Compound	Space group	Functional	Density of states within about 0.2 eV of the Fermi energy [states/eV per atom]	Spin polarisation near the Fermi level [%]	Largest on-site spin moment [μ_B]
RuTiAl	I4mm	HSE12	0.147	99.65	0.718